DFT results

[r²SCAN on r²SCAN+rVV10 geometries] bare Co(0001), Cl atom (bonded to Mo) of intact adsorbed MoOCl4, coverage 1.19 per nm² (remark: at best metastable, as a reacted form is lower): Bader effective charge of chlorine in the ground state = -0.51 e
[r²SCAN+rVV10] amorphous HfO2 with 6.7 OH per nm², Cl atom (in CH3Cl2Si; bonded to Si; one of 2 alike) of reacted SiMeCl3 (split into CH3Cl2Si (on O) and Cl (on Hf)), coverage 0.84 per nm² (remark: one small patch, and a learned potential made the glass; other products may be lower): length of the Cl–Si bond = 2.07 angstrom, perpendicular height above the outermost heavy atom of the adsorbate-free substrate = 1.6 angstrom
[HSE06//r²SCAN+rVV10] 3.7 Cl/nm² adsorbed on the initially bare 4H-SiC (11-20) surface, in-plane supercell area: 1.07 nm2 (remark: r2SCAN+rVV10 missed its lab check on level shifts): valence-band maximum (VBM) of the upper half-slab on the absolute vacuum scale = -6.56 eV, LUMO energy of the top half of the slab with respect to the vacuum level = -4.99 eV
[DFT-HSE06] hafnium zirconate [Pc], La(Hf)–Mg(Hf) complex, polar orthorhombic phase, Hf and Zr in alternate (001) planes, charge 0, spin 1/2, about C1 symmetry, nucleus: Mg with 6 O at 2.00 to 2.27 Å, part of the defect, 3.09 Å from the atom with the most spin (remark: a lower, rearranged state exists; the isotropic part lacks core polarization): smallest-magnitude principal value of the ²⁵Mg hyperfine tensor = 0.04 MHz, ²⁵Mg A-tensor eigenvalue ranked second by absolute value = 0.41 MHz, largest-magnitude principal value of the ²⁵Mg hyperfine tensor = 0.42 MHz
[DFT-PBEsol] ZrAl [Cmcm], N(i)–V(Zr) complex, in a hole beside the vacant site (remark: not checked against measurements): formation energy relative to that of another arrangement of the same pair = -0.58 eV, relative formation energy of N (most stable site = 0) under extreme Zr-rich conditions, at which a native defect forms at no energy cost = 3.24 eV, relative formation energy of N (most stable site = 0) under extreme Al-rich conditions, at which a native defect forms at no energy cost = 2.10 eV, E_f − E_f,min for N sites at mid-range chemical potentials = 2.67 eV
[r²SCAN+rVV10//rev-vdW-DF2] reaction Sc(Me-amd)3* → Sc(CH3NC(CH3)NCH2)(Me-amd)2* + H* on Al/Sc-terminated Al3Sc(111) precovered with 6.9 H per nm², 2.03 nm² cell, Me-amd: N,N'-dimethylacetamidinate (remark: the same calculation in rev-vdW-DF2 missed its lab check on clean surfaces' barriers; the layer rearranges into a higher form than its reference, and a lower one may exist; the search may have missed a lower arrangement of the layer): activation energy from the adsorbed reactant = 1.27 eV, saddle-point energy with respect to the gaseous reactant = -0.73 eV
[rev-vdW-DF2] the reaction CH4* → CH3* + H* on Ni-terminated δ-Ni2Si(100) (axes b < a < c) precovered with 7.6 CH3 per nm², 1.05 nm² cell (remark: not checked against measurements; the layer rearranges into a higher form than its reference, and a lower one may exist; the search may have missed a lower arrangement of the layer): reaction energy with each species adsorbed separately = 1.62 eV
[PBEsol on rescaled r²SCAN geometries] excess sulfur atom in a-Ti42Si8N50, single cell, highest saddle point on the lowest-barrier percolation path, Ti neighbors at 2.15, 2.33 and 2.52 Å, no ZPE correction (remark: not checked against measurements; a site's energy may be too low, if the glass itself settled; a most stable site has a host atom moved to another place, and a lower one may have been missed; for H in metallic glasses such barriers are mostly above the measured ones; a learned potential made the glass): diffusion energy barrier = 3.30 eV
[r²SCAN+rVV10] β-Si3N4(0001) with 6.0 NH2/nm² and 6.0 NH/nm², band of the free N-H stretch of hydrogen-bonded NH2 bonded to Si (the lower in wavenumber of 2 such; one mode per cell) at the reacting site after the step N-HfCl(NH2)2* + NH3 → N-Hf(NH2)3* + HCl (earlier: HfCl4 binds at N-H and loses Cl as HCl, then NH3 replaces the grafted group's Cl with NH2, releasing HCl (twice)), slab model with a cell area of 1.5 nm² (remark: such values missed their lab check in r2SCAN+rVV10; the product may have lower forms): harmonic frequency = 3522 cm-1, harmonic wavenumber ν̃ of the deuterated analogue (D instead of H) = 2582 cm-1
[PBEsol on r²SCAN geometries] niobium trialuminide [I4/mmm], vacancy-mediated Rh diffusion, Al-substitutional, in a pair with V_Al, rich limits at Δμi = 0 or zero vacancy formation energy, whichever is reached first, without other compounds (remark: the same calculation in r2SCAN missed its lab check; diffusion in real samples may be far faster): Q with thermal equilibrium vacancies (Nb-rich limit) = 3.70 eV, Q with thermal equilibrium vacancies (Al-rich limit) = 4.26 eV
[r²SCAN ΔSCF on r²SCAN+rVV10 geometries] amorphous Al2O3 with 7.2 OH groups/nm², C atom (bonded to N and 3 C) of intact adsorbed Ta(NtBu)(NEt2)3, adsorbed at a surface density of 0.45 × 10¹⁴ per cm² (remark: not checked against measurements; one small patch, and a learned potential made the glass; the surface is metastable, as it has a lower form; at best metastable, as a reacted form is lower): core-level C 1s binding-energy shift (relative to C bonded to N and 3 C in gaseous Ta(NtBu)(NEt2)3) = -0.50 eV, initial-state part of the C 1s shift (relative to C bonded to N and 3 C in gaseous Ta(NtBu)(NEt2)3) = 0.11 eV, final-state (screening) part of the C 1s shift (relative to C bonded to N and 3 C in gaseous Ta(NtBu)(NEt2)3) = -0.61 eV
[DFT-r2SCAN] amorphous In2O3, O atom (bonded to 4 In; 3.88 Å from the defect) at interstitial H (charge -1; as a hydroxyl; nearest metals In at 2.4 Å, In at 2.5 Å, In at 2.7 Å, In at 2.9 Å and In at 2.9 Å) (remark: such values missed their lab check; a learned potential made the glass; it may ionize in a larger cell; metals trap two of the electrons, and in HSE06 such forms are almost never as stable as charge +1; includes a lasting rearrangement of the glass): NQCC C_Q for ¹⁷O = 3.09 MHz, electric field gradient asymmetry parameter = 0.59
[harmonic transition-state theory on r²SCAN+rVV10//rev-vdW-DF2] reaction Rh(EtCp)(chd)* → Rh(chd)* + (EtCp)* on Rh(111) precovered with 7.6 O per nm², 1.57 nm² cell, chd: 1,3-cyclohexadiene (remark: the same calculation in rev-vdW-DF2 missed its lab check on clean surfaces' barriers; the layer has a lower arrangement that the search missed; counts from the reactant's rearranged layer; the top may be too high, as its layer is in a higher form than the reactant's; the search may have missed a lower arrangement of the layer; any barrier to entering the layer is left out; DFT didn't follow the whole path; the slab's lower magnetic state isn't used; may be too fast, as any rise to the separated fragments isn't counted): log₁₀ of the reaction probability per gas-surface collision at 300 °C, without blocking by the layer = -4.2
[r²SCAN+rVV10] anatase-type TiO2 containing 2 interstitial H and 2 Ti-site In for every 8 formula units, most stable configuration found, fully relaxed cell, P1 symmetry, ideal anatase axes with a ≤ b (remark: this method missed its lab check): relative contribution of the soft mode to the lattice dielectric constant along a = 0.28
[DFT-HSE06] tetragonal SrTiO3 [I4/mcm], Mg on Ti's site next to interstitial H, charge 0, spin 1/2, about C1 symmetry, nucleus: O with 2 Ti at 1.95 to 1.98 Å and 3 Sr at 2.61 to 2.77 Å, 2.68 Å from the atom with the most spin (remark: this charge is never the stable one; some of the distortion may be the host's own): a_iso(¹⁷O) = -8.70 MHz, uniaxial hyperfine constant b of the oxygen-17 nucleus (A∥ = a + 2b) = -9.08 MHz, ¹⁷O quadrupole coupling constant = -1.51 MHz, asymmetry parameter η = 0.70, Voronoi spin population of the atom = 0.051 electrons, spin-up minus spin-down s occupation in the atom's PAW sphere = 0.001 electrons
[RPBE ΔSCF on r²SCAN+rVV10 geometries] adsorbate-free Pt(111), Ti atom (in Cl3Ti; bonded to 3 Cl, and to 3 Pt of the surface) of the adsorbed product of the step TiCl4 → TiCl3* + Cl*, adsorbed at a surface density of 0.94 × 10¹⁴ per cm² (remark: not checked against measurements; the program warned about the relaxation's electronic state; the product may have lower forms; less sure for a transition metal in a compound): EB(Ti 2p3/2) + Φ(adsorbate-free surface) − EB(Ti 2p3/2 of Ti bonded to 4 Cl in gas-phase TiCl4) = -3.69 eV